First-principles data

Compound	Symmetry	Case	Theory	Result
GaIn2SbN4	#156	-	DFT-PBEsol	mean atomic volume 15.1 Å³/atom
BiMgNa	#129	-	DFT-r2SCAN	mean atomic volume 28.9 Å³/atom
3R-MoS2	-	-	PET-OMat-S+D3(BJ) (machine-learned potential)	minimum optical phonon frequency ω_min at the Γ point (imaginary modes negative) 284.4 cm^-1
WMo	Cmmm	-3.6% biaxial strain in the (001) plane	DFT-PBE	calculated band gap 0.00 eV